Calculated properties

Within r²SCAN+rVV10, tetragonal tungsten tetrachloride oxide in #79 is found to have a highest Γ phonon frequency (with NAC) of 919 cm⁻¹.

tetragonal bismuth(III) oxychloride in #129 was studied in PBEsol, harmonic, on the crystal relaxed again in that, where its highest Γ phonon frequency (with NAC) equals 522 cm⁻¹.

Within HSE06+D3, spinel zinc cobaltite is found to have a highest Γ phonon frequency (with NAC) of 766 cm⁻¹.

In the lab, AgF (Fm-3m) shows a zone-centre LO phonon of 9.6 THz (NaCl structure). rock-salt argentous fluoride in #225 was studied in vdW-DF2 (remark: the same as without the splitting, since it is a metal in vdW-DF2), where its highest Γ phonon frequency (with NAC) equals 158 cm⁻¹.